Computed values

formula & symmetry & system & method & result & measured \\
\hline
chalcopyrite AgAlSe2 & - & -0.5% strain applied along the [001] axis & DFT-PBEsol & strong optical absorption onset E_onset at 10 μm⁻¹ 2.668 eV; reflectance (589 nm) 26.23 %; index of refraction at 589 nm 3.082; imaginary part of the refractive index at 589 nm 0.218; index of refraction at 193 nm 2.017; imaginary part of the refractive index at 193 nm 2.061 & unstrained AgAlSe2 (chalcopyrite, I-42d): refractive index = 2.47 \\
HfMo2Si4Zr3 & Amm2 & - & DFT-HSE06 & electronic DOS in a window of about ±0.4 eV centered on the Fermi energy 0.273 states/eV per atom & - \\